Calculated properties

LiBaVO4 (Cc, no. 9), gap: HSE06
functional: the Bethe-Salpeter equation (on r2SCAN's bands)
E_b^BSE (lowest singlet exciton): 2.553 eV
energy of the lowest singlet exciton relative to the lowest triplet: 309.7 meV

BiCrTeO6 (P-31c, no. 163)
functional: DFT (PBE)
density: 6.75 g/cc
formation energy ΔE_cp relative to the most competing phases: 29 meV atom⁻¹
E_coh per atom: 4.46 eV/atom